With HSE06 hybrid DFT, we obtain for interstitial oxygen complexed with interstitial oxygen (O_i–O_i) in monoclinic hafnium oxide (space group P21/c) (charge -1, spin 1/2, about C1 symmetry, nucleus: O with 3 Hf at 2.04 to 2.11 Å, 2.52 Å from the atom with the most spin) (remark: this charge is never the stable one) a ¹⁷O A-tensor eigenvalue of smallest magnitude of -3.62 MHz, a principal component of A(¹⁷O) with the second-largest magnitude of -3.70 MHz, a largest-magnitude principal value of the ¹⁷O hyperfine tensor of -19.2 MHz and a core-polarization contribution to the ¹⁷O isotropic hyperfine coupling constant of 4.05 MHz.
With HSE06 hybrid DFT, we obtain for Cr on Si's site in α-quartz SiO2 (space group P3221) (charge -2, spin 2, about C2 symmetry, nucleus: O with 2 Si at 1.60 to 1.61 Å, 3.57 Å from the atom with the most spin, mean of 4 alike) a ¹⁷O A-tensor eigenvalue of smallest magnitude of -0.19 MHz, a principal component of A(¹⁷O) with the second-largest magnitude of -0.22 MHz, a largest-magnitude principal value of the ¹⁷O hyperfine tensor of -1.02 MHz and a core-polarization contribution to the ¹⁷O isotropic hyperfine coupling constant of 0.03 MHz.
Calculations on a lanthanum dopant on an aluminum site (La_Al) in alpha-alumina (charge +1, spin 1/2, about C1 symmetry, nucleus: O with 4 Al at 1.84 to 1.99 Å, 2.75 Å from the atom with the most spin) with HSE06 hybrid DFT yield a ¹⁷O A-tensor eigenvalue of smallest magnitude of 0.57 MHz, a principal component of A(¹⁷O) with the second-largest magnitude of 0.61 MHz, a largest-magnitude principal value of the ¹⁷O hyperfine tensor of -13.0 MHz and a core-polarization contribution to the ¹⁷O isotropic hyperfine coupling constant of 3.56 MHz.
Calculations on an oxygen–germanium divacancy (V_O–V_Ge) in rutile germanium dioxide (charge -1, spin 1/2, about Cs symmetry, nucleus: O with 2 Ge at 1.90 to 1.91 Å, with the most spin) with HSE06 hybrid DFT yield a ¹⁷O A-tensor eigenvalue of smallest magnitude of 80.3 MHz, a principal component of A(¹⁷O) with the second-largest magnitude of 84.1 MHz, a largest-magnitude principal value of the ¹⁷O hyperfine tensor of -316 MHz and a core-polarization contribution to the ¹⁷O isotropic hyperfine coupling constant of 113 MHz.